First-principles data

formula, space group, case, theory, remark, result
4H-SiC, P63mc, "As on Si's site next to Cl on C's site, 4H polytype, charge +1, spin 1/2, on the hexagonal site of C and the hexagonal site of Si, about Cs symmetry, nucleus: C with 4 Si at 1.86 to 1.89 Å, 4.39 Å from the atom with the most spin, mean of 2 alike", r²SCAN on HSE06 geometries, in a test radical the isotropic part was over 25% off the all-electron value, isotropic ¹³C hyperfine coupling a 23.8 MHz; axial ¹³C hyperfine coupling b (A∥ = a + 2b) 1.06 MHz
diamond (C), -, "substitutional Rh impurity, charge 0, spin 1/2, about C3v symmetry, nucleus: C with 3 C at 1.49 Å and 1 Rh at 1.83 Å, with the most spin", PBEsol on HSE06 geometries, -, isotropic ¹³C hyperfine coupling a 32.7 MHz; axial ¹³C hyperfine coupling b (A∥ = a + 2b) 37.6 MHz; net spin on the atom (in its Voronoi cell) 0.296 electrons